{"formula": "ZrTa3C4 (zirconium tantalum carbide)", "sg": "I4/mmm, no. 139", "xc": "DFT (r2SCAN)", "average QTAIM charge of Zr [e]": 1.98, "average QTAIM charge of Ta [e]": 2.00, "average QTAIM charge of C [e]": -2.00}